Simulation summary

## substrate-free Hf0.5Zr0.5O2 film with a thickness of 6 cation layers, cut parallel to the (010) plane of the polar Pca21 crystal, polar axis c, Hf and Zr in alternate planes, 2×1 cell, bare, doped with 2 N for O and 1 O vacancy per 53 Å² cell, dopants in the outermost cation layer
PBEsol on r2SCAN+rVV10 geometries results
remark: the same calculation in r2SCAN+rVV10 missed its lab check; the doped film is only metastable with the dopants in the middle; includes a rearrangement of a face with the dopants in the middle
dopant E_seg vs. mid-film position (favorable if negative): -0.092 eV per N

## unsupported 6-cation-layer slab model of the rutile (P42/mnm) TiO2 (110) surface, 2×1 cell, bare, doped with 1 N for O and 1 F for O per 38 Å² cell, dopants in the second cation layer
r2SCAN+rVV10 results
remark: this method missed its lab check
dopant E_seg vs. mid-film position (favorable if negative): 0.052 eV per N